Simulation summary

* NbS2 in No. 164, biaxial ε∥ = +3%, (0001) plane: optB88-vdW cell volume per atom 20.6 Å^3/atom